First-principles data

| compound | case | functional | remark | result |
|---|---|---|---|---|
| solid C9H20BN (SMILES [BH3-][N+]12CCCCC1CCCC2) | Pnma molecular crystal, 4 f.u. per primitive cell | r2SCAN-D4//rev-vdW-DF2 | the same calculation in rev-vdW-DF2 missed its lab check on differences between like compounds | static energy of sublimation ΔE_sub, phonons and molecular vibrations excluded 87.8 kJ mol⁻¹; molar sublimation enthalpy Δ_subH_m(298 K) 82.7 kJ mol⁻¹; van der Waals (D4) contribution to the static-lattice sublimation energy 47.4 kJ mol⁻¹ |
| sublimation Ga2(C7H16NO2)2(Me)4(s) → Ga2(C7H16NO2)2(Me)4(g) (C7H16NO2 has SMILES COCCNCC(C)(C)[O-]) | molecular crystal, space group P1̄, Z = 2 in the primitive cell, hypothetical structure based on the Al analogue | r2SCAN-D4//rev-vdW-DF2 | the same calculation in rev-vdW-DF2 missed its lab check on differences between like compounds | static energy of sublimation ΔE_sub, phonons and molecular vibrations excluded 136.1 kJ mol⁻¹; estimated sublimation enthalpy ΔH_sub at 298 K (static ΔE_sub − 2RT) 131.2 kJ mol⁻¹; van der Waals (D4) contribution to the static-lattice sublimation energy 91.3 kJ mol⁻¹ |
| solid Ga(C13H25N2)(Me)2 (C13H25N2 has SMILES CC(=CC(C)=NC(C)(C)C)[N-]C(C)(C)C) | molecular crystal, space group Fdd2, 2 formula units per primitive cell, hypothetical packing copied from the Al analogue | rev-vdW-DF2 | this method missed its lab check on differences between like compounds; this functional's sublimation energies depend on the pseudopotentials | static energy of sublimation ΔE_sub, phonons and molecular vibrations excluded 115.0 kJ mol⁻¹; estimated sublimation enthalpy ΔH_sub at 298 K (static ΔE_sub − 2RT) 110.0 kJ mol⁻¹; E(unrelaxed isolated molecule) − E(crystal per molecule) 117.1 kJ mol⁻¹; molecular relaxation energy (gas-phase minimum minus isolated molecule at its crystal geometry) -2.1 kJ mol⁻¹ |
| sublimation 1/2 Cu2(C6H6F9O3P)4(O2CCF3)2(s) → CuC14F21H12O8P2(g) (C6H6F9O3P has SMILES FC(F)(F)COP(OCC(F)(F)F)OCC(F)(F)F) | ordered model of a disordered molecular solid, P21/c symmetry, primitive-cell Z = 2 | PBE0-D4//rev-vdW-DF2 | the same calculation in rev-vdW-DF2 missed its lab check on differences between like compounds | static energy of sublimation ΔE_sub, phonons and molecular vibrations excluded 161.3 kJ mol⁻¹; molar sublimation enthalpy Δ_subH_m(298 K) 156.2 kJ mol⁻¹ |
| solid Y(C17H29)(C8H8) | molecular crystal, space group P21/c, 4 formula units per primitive cell | r2SCAN-D4//rev-vdW-DF2 | the same calculation in rev-vdW-DF2 missed its lab check on differences between like compounds | static energy of sublimation ΔE_sub, phonons and molecular vibrations excluded 117.6 kJ mol⁻¹; estimated sublimation enthalpy ΔH_sub at 298 K (static ΔE_sub − 2RT) 112.6 kJ mol⁻¹; van der Waals (D4) contribution to the static-lattice sublimation energy 84.9 kJ mol⁻¹ |
| solid Os(C20H28) (C20H28 has SMILES CC(C)(C)C([c-]1cccc1)C([c-]1cccc1)C(C)(C)C) | molecular crystal, space group Pbca, 8 formula units per primitive cell, hypothetical packing copied from the Ru analogue | r2SCAN-D4//rev-vdW-DF2 | the same calculation in rev-vdW-DF2 missed its lab check on differences between like compounds | static energy of sublimation ΔE_sub, phonons and molecular vibrations excluded 116.1 kJ mol⁻¹; estimated sublimation enthalpy ΔH_sub at 298 K (static ΔE_sub − 2RT) 111.1 kJ mol⁻¹; van der Waals (D4) contribution to the static-lattice sublimation energy 77.5 kJ mol⁻¹ |
| solid Cr(C7H5F3)(CO)3 (C7H5F3 has SMILES FC(F)(F)c1ccccc1) | molecular crystal, SG P21/c, 4 f.u./primitive cell | r2SCAN+rVV10//rev-vdW-DF2 | the same calculation in rev-vdW-DF2 missed its lab check on differences between like compounds; a free molecule wasn't fully relaxed | static energy of sublimation ΔE_sub, phonons and molecular vibrations excluded 113.9 kJ mol⁻¹; molar sublimation enthalpy Δ_subH_m(298 K) 107.8 kJ mol⁻¹ |
| solid La(bipy)(hfac)3 | molecular crystal, space group P-1, 4 formula units per primitive cell, hypothetical packing copied from the Tb analogue, an ordered model of a disordered crystal | r2SCAN-D4//rev-vdW-DF2 | the same calculation in rev-vdW-DF2 missed its lab check on differences between like compounds | static energy of sublimation ΔE_sub, phonons and molecular vibrations excluded 168.5 kJ mol⁻¹; estimated sublimation enthalpy ΔH_sub at 298 K (static ΔE_sub − 2RT) 163.6 kJ mol⁻¹; van der Waals (D4) contribution to the static-lattice sublimation energy 107.8 kJ mol⁻¹ |